Calculated properties

Crystal  Symmetry  Method  Mean distance from the Mo site to its 10 nearest neighbours [Å]
HfTi2MoSi8  Pm  r2SCAN  2.688